DFT (PBEsol) run on perovskite cell of 4 SrTiO3 units with 1 of its strontium atoms replaced by barium, (001) film clamped to the lattice of SrRuO3, space group Pm, pseudocubic axes a ≤ b, single domain at 0 K and fixed strain (remark: the same calculation in r2SCAN+rVV10 missed its lab check; for one orientation of the dopants; the cell is polar, so this may be a frozen ferroelectric's response; omits the quantum motion that keeps real SrTiO3 non-polar) finished: minimum eigenvalue of the total (electronic + ionic) dielectric tensor = 73.0, middle eigenvalue of ε_static = 690, largest eigenvalue of the static dielectric tensor = 960
rev-vdW-DF2//r2SCAN+rVV10 run on H-covered 4H-SiC(000-1), reaction SiHCl(g) + H* → SiH2Cl* (insertion in a surface bond) at a surface C atom, cell cross-section 0.98 nm² parallel to the surface (remark: not checked against measurements) finished: activation energy from the adsorbed state = 0.98 eV, ETS relative to separated reactants = 0.60 eV, Ea,rev = 2.93 eV, ΔE‡_overall, largest rise from any state to a subsequent one = 0.98 eV
r2SCAN+rVV10 run on monoclinic ZrO2 (P21/c) with uncompensated O vacancies on 4.69% of O sites, relaxed lattice, Zr32O61 simulation cell finished: average Bader charge of Zr = 2.57 e, average Bader charge of O = -1.35 e
DFT (r2SCAN) run on low-density amorphous structure of InGaZnO4 at 5.53 grams per cubic centimetre, Zn atom (bonded to 4 O; 3.16 Å from the defect) at interstitial H (charge -1; as a hydroxyl; nearest metals Zn at 2.5 Å, Zn at 2.5 Å, Zn at 2.7 Å, Zn at 3.2 Å and Zn at 3.6 Å) (remark: such values missed their lab check; a learned potential made the glass; it may ionize in a larger cell; metals trap two of the electrons, and in HSE06 such forms are almost never as stable as charge +1; includes a lasting rearrangement of the glass) finished: ⁶⁷Zn NQCC (C_Q) = -29.1 MHz, EFG asymmetry parameter η = 0.43
DD-PBE0 on HSE06 geometries run on α-quartz SiO2 in P3_221, trigonal, hydrogen-fluorine pair (H_{i}–F_{O}), charge +1, spin 1/2, about C1 symmetry, nucleus: O with 2 Si at 1.61 to 1.62 Å, 2.32 Å from the atom with the most spin (remark: this charge is never the stable one) finished: ¹⁷O Fermi contact term = -15.7 MHz, anisotropic part b of the ¹⁷O hyperfine interaction (A∥ = a_iso + 2b) = -4.37 MHz, ¹⁷O quadrupole coupling constant = -5.42 MHz, net spin within the atom's Voronoi cell = 0.022 electrons
r2SCAN+rVV10 run on WCl5 on am-Al2O3 with a surface OH concentration of 7.2×10¹⁴ cm⁻², adsorbed as the whole molecule, 0.90 per square nanometre (remark: not checked against measurements; one small patch, and a learned potential made the glass; the surface is metastable, as it has a lower form) finished: adsorption energy, defined as E(adsorbate/surface) − E(surface) − E(free adsorbate) = -2.13 eV
hybrid DFT (HSE06) run on V_O defect in the interface region of a-HfO2 on a-InGa3Zn2O8, z = 0.1 Å into a-HfO2 (z = 0 at interface 2), bonding neighbors: 2 Hf, 1 In, 1 Zn (remark: one site in one model; one charge is only metastable; the defect moves or rebonds away from this site; not converged with the cell's size; a lower structure may be missing; this method missed its lab check; includes rebonding) finished: ΔQ between the relaxed geometries of charge states +2 and 0 = 25.0 amu^½ Å
r2SCAN+rVV10 run on Co at the coincidence interface of Ru(0001) with two sheets of graphene, one solute atom per 0.82 nm², matched at 13:16 surface cells, rotated by 13.9°, graphene strained by -1% and -1% (remark: not checked against measurements; an idealized interface, with no sites tried inside the graphene) finished: free-surface segregation energy from a substitutional site in bulk Ru (negative if bound) (solute on the graphene fracture surface) = 3.43 eV
r2SCAN+rVV10 run on clean Mo(110), reaction MoO2Br2 → MoO2Br2* (between the inhibitors) at a full inhibitor layer of bis(dimethylamino)dimethylsilane (bound by SiMe2(NMe2)2 → SiC6H17N2* + ½ H2; 2.0 per nm²), cell footprint 1.54 nm² (remark: not checked against measurements; the inhibitors move aside, over an unknown barrier) finished: E(adsorbed products) − E(separated reactants) = -4.56 eV
harmonic transition-state theory on RPBE//rev-vdW-DF2 run on RhH(PF3)4* dissociation into RhH(PF3)3* and PF3* on P-precovered Rh(111) (5.1 P/nm²), 1.57 nm² of surface per periodic cell (remark: the reactant is unbound in this method, so this means little) finished: base-10 logarithm of the forward reaction rate constant in s⁻¹ at 200 °C = 1.2, base-10 logarithm of the forward reaction rate constant in s⁻¹ at 300 °C = 3.4, base-10 logarithm of the forward reaction rate constant in s⁻¹ at 400 °C = 4.9
a collision-limit estimate on PBE0-D3(BJ) run on gas-phase reaction SiCl3(NHiPr) → SiCl3 + NHiPr (remark: not checked against measurements) finished: maximum possible log10 k∞ at 200 °C, k∞ in s⁻¹ = -26.4, maximum possible log10 k∞ at 300 °C, k∞ in s⁻¹ = -18.2, maximum possible log10 k∞ at 400 °C, k∞ in s⁻¹ = -12.5
DFT (r2SCAN) run on polar orthorhombic (Pca21) HfO2 with Gd on 6.25% of the cation sites and compensating vacancies on 1.56% of the O sites, (001) film at -2% biaxial strain, one quasi-random Hf30Gd2O63 cell, single domain, axis 1 the long one and 3 along the polarization as counted from fluorite (remark: not checked against measurements) finished: elastic stiffness coefficient c11 (Voigt notation) = 436 GPa, elastic stiffness coefficient c22 (Voigt notation) = 401 GPa, elastic stiffness coefficient c33 (Voigt notation) = 422 GPa, elastic stiffness coefficient c23 (Voigt notation) = 147 GPa, elastic stiffness coefficient c13 (Voigt notation) = 138 GPa, elastic stiffness coefficient c12 (Voigt notation) = 190 GPa
transition-state theory on r2SCAN+rVV10 (no better than guessing on published processes) run on clean Mo(110) vs. a-Si3N4 bearing 4.3 NH2/nm² and 4.3 NH/nm², initial uptake of MoO2Cl2 after the inhibitor hexafluoroacetylacetone (enol) (100 Pa; a full layer wherever it stays), precursor supplied at 10 Pa (remark: this method missed its lab check on sticking probabilities; first steps on ideal surfaces, not a film's selectivity; one patch of a glass that a learned potential made; the slab has a lower form; this approach missed its lab check on selectivity; uptake on Mo(110) is rough; uptake on Si3N4 may be too high) finished: orders of magnitude by which uptake on Mo(110) is faster than on Si3N4 at 400 °C = -1.0, orders of magnitude by which uptake on Mo(110) is faster than on Si3N4 at 550 °C = -0.6
rev-vdW-DF2 run on reaction Al(iPr-amd)I* → AlI* + iPr-amd* on Al-terminated θ-CuAl2(001), iPr-amd: N,N'-diisopropylacetamidinate (remark: this method puts whole depositions too far uphill) finished: reaction energy with each species adsorbed separately = 0.10 eV
transition-state theory on optB88-vdW//r2SCAN+rVV10 run on Cu2O(100) with a bridging OH density of 5.6 nm⁻², as a model of the native oxide on Cu, reaction Ti(NMe2)4 → Ti(NMe2)3* + NMe2* (with further changes of bonds; Ti(NMe2)4 = tetrakis(dimethylamido)titanium), surface cell area 1.43 nm², p = 10 Pa (remark: r2SCAN+rVV10 missed its lab check on sticking probabilities; with estimated vibrations) finished: log10(k/s⁻¹) from the adsorbed state at 250 °C = 3.1
r2SCAN with HSE06 band edges run on ZrO2 in P42/nmc, interstitial Co, with the pure elements as reservoirs (remark: a lower state may be missing; not checked against measurements) finished: defect formation energy E^f for a mid-gap Fermi level = 2.05 eV, energetically most favorable charge state, Fermi level halfway between VBM and CBM = 2 e
r2SCAN + a Boltzmann size-effect model run on Li2AuGa in F-43m, cubic, (110) single crystal, in-plane transport perpendicular to [1-10], fully diffuse surface scattering (p = 0) (remark: not checked against measurements; its bulk resistivity comes from a calculation that missed its lab check) finished: electrical resistivity at T = 295 K for a square cross-section interconnect line with 5 nm width = 27.1 μΩ-cm, electrical resistivity at T = 295 K for a square cross-section interconnect line with 10 nm width = 17.7 μΩ-cm, electrical resistivity at T = 295 K for a square cross-section interconnect line with 20 nm width = 12.9 μΩ-cm
DFT (r2SCAN) run on Ga2O3 with an amorphous structure, O atom (bonded to 3 Ga; 3.90 Å from the defect) at interstitial H (charge -1; as H on metal; nearest metals Ga at 1.6 Å, Ga at 2.1 Å, Ga at 2.8 Å, Ga at 2.8 Å and Ga at 3.5 Å) (remark: such values missed their lab check; a learned potential made the glass; usually not the lowest form at this charge) finished: ¹⁷O quadrupolar coupling constant C_Q = 4.74 MHz, EFG asymmetry parameter η = 0.32
r2SCAN on r2SCAN+rVV10 geometries run on amorphous HfO2 bearing 6.7 OH groups per square nanometer, C atom (in C5H9O2; bonded to 3 H and C; one of 3 alike) of reacted tBuCOOH (split into C5H9O2 (on Hf) and H (on O)), θ = 0.84 nm⁻² (remark: one small patch, and a learned potential made the glass; other products may be lower) finished: ground-state QTAIM charge of C = 0.00 e, C Bader charge (core-hole state, incl. hole charge) = -1.06 e, Bader electrons gained by the adsorbate upon core-hole creation (overestimates the charge transfer) = 0.08
rev-vdW-DF2//r2SCAN+rVV10 run on aniline adsorbed on hydroxylated wurtzite ZnO(0001), with 5.6 bridging OH per nm², adsorbed as the whole molecule, 0.92 per square nanometre (remark: not checked against measurements; the slab has an unscreened polarization field; a bond of the surface opens) finished: adsorption energy, defined as E(adsorbate/surface) − E(surface) − E(free adsorbate) = -1.34 eV
CCSD(T)//ωB97X-D3(BJ) run on dissociative electron attachment to gas-phase WOBr4 yielding O⁻ and WBr4 (remark: not checked against measurements; some of this molecule's thresholds have a large triples correction) finished: 0 K thermochemical limit for the reaction = 4.58 eV
harmonic transition-state theory on RPBE//rev-vdW-DF2 run on *IrH(PF3)2 → *Ir(PF3)2 + *H over Ir(111) finished: base-10 logarithm of the forward reaction rate constant in s⁻¹ at 200 °C = 10.9, base-10 logarithm of the forward reaction rate constant in s⁻¹ at 300 °C = 11.3, base-10 logarithm of the forward reaction rate constant in s⁻¹ at 400 °C = 11.5, log10 of the reverse rate constant in s⁻¹ at 300 °C, per site at unit coverages = 11.9
ωB97M-V/C-PCM//B3LYP-D4 run on reaction in which peracetic acid oxidizes the Si–Ge bond of the SiGe model cluster SiH2(OH)–GeH3 in water, multistep oxidation in 1 M etchant with 3 extra explicit solvent waters (remark: this method missed its lab check; ωB97M-V's barriers for Ge and SiGe are far above those from measured etch rates) finished: free energy of activation ΔG_act (25 °C, max. rise from reactants or any prior minimum) = 85.6 kJ/mol, per-bond log10 TST rate (rate in s⁻¹) for 1 M etchant at T = 25 °C = -2.2
DD-PBE0 on HSE06 geometries run on alpha-quartz GeO2, fluorine at the oxygen position (F_{O}), charge 0, spin 1/2, about C1 symmetry, nucleus: Ge with 3 O at 1.77 to 1.78 Å, with the most spin (remark: this charge is never the stable one) finished: ⁷³Ge quadrupolar coupling constant = -10.6 MHz, net spin within the atom's Voronoi cell = 0.505 electrons